Simulation summary

InGaAlN₃ [Cm] / PET-OMat-S (machine-learned potential) / shear modulus (Hill average) 90.64 GPa / Young's modulus (Hill average) 227.7 GPa / Poisson's ratio (Hill average) 0.256 / Vickers hardness (empirical estimate) 13.69 GPa / longitudinal speed of sound in a polycrystal 7.053 km/s / transverse speed of sound in a polycrystal 4.039 km/s
Zn4S2SeTe [Cm] / PET-MAD-S 1.6+D3(BJ) (machine-learned potential) / shear modulus (Hill average) 30.69 GPa / Young's modulus (Hill average) 79.65 GPa
ScHf₃N [Cmcm] / PET-OMat-S (machine-learned potential) / shear modulus (Hill average) 64.98 GPa / Young's modulus (Hill average) 163.0 GPa / highest zone-centre vibration of the computed cell 571.5 cm⁻¹ / Poisson's ratio (Hill average) 0.254 / longitudinal speed of sound in a polycrystal 4.301 km/s / transverse speed of sound in a polycrystal 2.470 km/s
Sn₅ZnO₆ [Pm] / SevenNet-l3i5+D3(BJ) (machine-learned potential) / shear modulus (Hill average) 20.02 GPa / Young's modulus (Hill average) 49.98 GPa / Poisson's ratio (Hill average) 0.248